Within r2SCAN, Ga1 Hf2 Zn3 (Fmmm, orthorhombic) is found to have a 400–700 nm absorption cross section per volume of a sphere in water in the small-particle limit of 14 μm²/μm³ and a 700–1350 nm absorption cross section per volume of a sphere in water in the small-particle limit of 5.7 μm²/μm³.

O8 Ta2 V1 Zn2 (C2/c, monoclinic) was studied in HSE06, where its calculated energy band gap equals 2.3 eV.